{"formula": "4H-SiC", "case": "B_C, 4H polytype, quasicubic carbon site, -1 charge state, without phonon-electron scattering, orientational average", "xc": "r2SCAN + T-matrix and Boltzmann transport", "remark": "this method missed its lab check on dopants that give free carriers; the defect's scattering is probably a little low; the change in the bonds probably reaches beyond the atoms calculated", "concentration of defects at which the phonon thermal conductivity at 300 K falls by 10% [cm^-3]": 1.5e+20}
{"formula": "C at the Mo(110)/TiN(001) coincidence interface", "case": "one impurity atom per 0.84 nm², near-coincidence match of 12:10 surface cells, in-plane rotation 26.2°, misfit accommodated by straining TiN -1.9% and -4.1%", "xc": "RPBE", "remark": "the same calculation in r2SCAN missed its lab check; an idealized interface, with no sites tried inside the TiN; the fracture surfaces are metastable", "effect of solute on work of separation, per solute atom, Rice-Wang (positive = cohesion-enhancing, negative = embrittling), Mo-side fracture surface carrying the solute [eV]": 0.36}
{"formula": "wurtzite AlN", "sg": "P63mc", "case": "interstitial Ni, charge +2, 2 unpaired electrons, no free-carrier scattering, 1e20 defects/cm³", "xc": "r2SCAN + T-matrix and Boltzmann transport", "remark": "this method missed its lab check on dopants that give free carriers; the defect's scattering is probably a little low; leaves out scattering by the defect's spin or reorientation", "mean phonon-defect scattering rate τ⁻¹ at a frequency of 2 THz [ns⁻¹]": 0.75, "mean phonon-defect scattering rate τ⁻¹ at a frequency of 3 THz [ns⁻¹]": 4.9, "mean phonon-defect scattering rate τ⁻¹ at a frequency of 4 THz [ns⁻¹]": 22, "mean phonon-defect scattering rate τ⁻¹ at a frequency of 6 THz [ns⁻¹]": 180, "mean phonon-defect scattering rate τ⁻¹ at a frequency of 8 THz [ns⁻¹]": 120, "mean phonon-defect scattering rate τ⁻¹ at a frequency of 12 THz [ns⁻¹]": 150}
{"formula": "gaseous TeCl(OEt)", "case": "name: chloro(ethoxo)tellurium", "xc": "ωB97M-V//ωB97X-D3(BJ)", "remark": "not checked against measurements", "VIE [eV]": 8.48, "first adiabatic ionization energy [eV]": 8.23, "vertical first electron affinity [eV]": 0.41, "adiabatic electron affinity (AEA) [eV]": 1.95, "negative-ion vertical detachment energy [eV]": 3.38}
{"formula": "Si(100)-(2×1):H with one H bonded to each Si of every dimer", "case": "band of the Si-H stretch of SiH bonded to three Si (4 modes per cell) at the reacting site before the step Si-H* + RuCp2 → Si-Ru(C5H5)* + CpH, in-plane cell area of 1.2 nm²", "xc": "PBEsol", "remark": "not checked against measurements; rough, from few k-points", "infrared intensity per cell, sum of the two in-plane polarizations [km/mol]": 75}
{"formula": "gaseous SiCl3(OSiMe3)⁺", "case": "doublet, cation of: trichloro(trimethylsiloxy)silane", "xc": "ωB97X-D3(BJ)", "largest Cl-Si-O angle (at the central atom) [degrees]": 108}
{"formula": "amorphous GaZnO_x (Ga/Zn = 1/2)", "case": "Ga atom (with a share of the trapped electrons; neighbours O at 1.91, 1.98, 2.05 and 2.27 Å; nearest metal Ga at 2.56 Å; 1.57 Å from the defect) at an O vacancy (charge 0; the missing O was bonded to 2 Ga and 1 Zn; nearest metals Ga at 1.6 Å, Ga at 1.6 Å, Zn at 2.9 Å, Zn at 3.4 Å and Zn at 3.4 Å)", "xc": "HSE06 ΔSCF on r2SCAN geometries", "remark": "not checked against measurements; a learned potential made the glass; includes a lasting rearrangement of the glass", "Ga 2p chemical shift in binding energy, referenced to the average of all Ga sites in the defect-free film [eV]": 0.05}
{"formula": "NO(ads) on Co(0001)", "xc": "detailed balance with unit sticking on RPBE//rev-vdW-DF2", "remark": "the same calculation in rev-vdW-DF2 missed its lab check on binding energies", "log10 of the desorption rate constant in s⁻¹ at 200 °C": -3.1, "log10 of the desorption rate constant in s⁻¹ at 300 °C": 0.3, "log10 of the desorption rate constant in s⁻¹ at 400 °C": 2.7}
{"formula": "amorphous Al2O3 with a surface OH density of 7.2 nm⁻²", "case": "Si atom (in C3H7Cl2Si; bonded to C and 2 Cl, and to O of the surface) of reacted Si(nPr)Cl3 (split into C3H7Cl2Si (on O) and Cl (with no bond to the surface)), θ = 0.90 nm⁻²", "xc": "PBEsol ΔSCF on r2SCAN+rVV10 geometries", "remark": "not checked against measurements; one small patch, and a learned potential made the glass; the surface is metastable, as it has a lower form; other products may be lower", "core-level Si 2p3/2 binding-energy shift (relative to Si bonded to C and 3 Cl in gaseous Si(nPr)Cl3) [eV]": -0.94}
{"formula": "ordered Sc0.125Al0.875N", "sg": "Cm, no. 8", "case": "Ge_Al, ordered compound, not a random alloy, Wyckoff site 2a, 4 × N at d_avg = 1.91 Å", "xc": "HSE06", "remark": "the host's gap may be too narrow; this method missed its lab check", "(1+/1−) charge transition level above the VBM [eV]": 4.42, "(1+/1−) charge transition level below the CBM [eV]": 0.95}
{"formula": "splitting of surface-bound CH3OH into surface-bound CH2OH and one hydrogen adatom on the (001) face of beta-Mo2N terminated by molybdenum and nitrogen", "xc": "r2SCAN+rVV10//rev-vdW-DF2", "remark": "not checked against measurements; the program warned about an electronic state", "surface reaction energy ΔE, each adsorbate in its own cell [eV]": -0.21}
{"formula": "bare Ru(0001) surface", "case": "bis(2,4-dimethylpentadienyl)ruthenium adsorbed on a full inhibitor layer of butanethiol (bound by BuSH → C4H9S* + ½ H2; 5.7 per nm²), supercell area 1.57 nm², p_gas = 10 Pa", "xc": "transition-state theory on rev-vdW-DF2//r2SCAN+rVV10", "remark": "not checked against measurements; with estimated vibrations", "log10 of the equilibrium fractional coverage by the intact molecule at 250 °C, ignoring reactions": -11.2}
{"formula": "Ge", "sg": "Fd-3m, no. 227", "case": "C_Ge at the 90° Shockley partial, Burgers vector 1/6⟨112⟩, line along ⟨110⟩, glide plane (111), core structure: glide set, with the double-period reconstruction, one defect per 16.1 Å of line", "xc": "HSE06 on r2SCAN geometries", "remark": "the same calculation in r2SCAN missed its lab check in Si; an electronic state is unsure", "binding energy to the dislocation in charge state 0 (positive = attractive) [eV]": 0.83}
{"formula": "near-interfacial O_i defect in an a-SiO2/a-InGaZnO4 stack", "case": "3.2 Å into the amorphous InGaZnO4 from interface 2, bonded to 2 In + 1 O at charge +1, bonded to 3 In + 1 Zn at charge -2", "xc": "HSE06", "remark": "one site in one model; the glass itself may hold the carrier; includes a wider rearrangement of the stack; this method missed its lab check; includes rebonding", "ΔQ (0/-2) [amu^½ Å]": 25.6}
{"formula": "amorphous InGaZnO_x (In/Ga/Zn molar ratio 2/2/1)", "case": "O atom (bonded to 1 In, 2 Ga and 1 Zn at 1.82 to 2.30 Å), quenched structure 4, no defects", "xc": "HSE06 on r2SCAN geometries", "remark": "such values missed their lab check; a learned potential made the glass", "C_Q(¹⁷O) [MHz]": -3.77}
{"formula": "clean TiN(100) slab", "case": "C atom (bonded to H, O and 2 C) of intact adsorbed AlMe2(OiPr), θ = 0.86 nm⁻²", "xc": "r2SCAN ΔSCF on r2SCAN+rVV10 geometries", "remark": "not checked against measurements; the hole is probably overscreened in this small cell", "core-level C 1s binding-energy shift (relative to C bonded to H, O and 2 C in gaseous AlMe2(OiPr), after adding the adsorbate-free surface's work function) [eV]": -1.31, "final-state (screening) part of the C 1s shift (relative to C bonded to H, O and 2 C in gaseous AlMe2(OiPr), after adding the adsorbate-free surface's work function) [eV]": -1.70}